First-principles data

Compound; Space group; expt.; Functional; Remark; Result
Ir2PtNi; Pmmm, no. 47; -; DFT-r2SCAN; -; "density of states within about 0.2 eV of the Fermi level 1.185 states/eV per atom; mean Fermi velocity 3.215 10⁵ m/s"
chalcopyrite AgGaS2; I-42d, no. 122; formation enthalpy = -302.8 kJ/mol (298 K, EMF); PBE+D3(BJ); doubtful: it includes the strain energy of another functional's geometry; formation energy -0.6 eV/atom